Computed values

Task: estimate the mBEEF result for Au1 Co1 In1 Sb1 (No. 10) (remark: doubtful: it includes the strain energy of another functional's geometry).
Answer: formation energy from the elements -0.09 eV per atom